According to r2SCAN+rVV10, adsorbed SiH2Cl2 on bare amorphous InGaZnO4 (adsorbed without dissociation, 0.86/nm²) (remark: one small patch, and a learned potential made the glass; at best metastable, as a reacted form is lower in r2SCAN+rVV10) has a shortest bond from adsorbate Cl to surface Zn of 2.53 Å, a largest change in Si-Cl bond length on adsorption of 0.058 Å and a largest change in Si-H bond length on adsorption of -0.012 Å.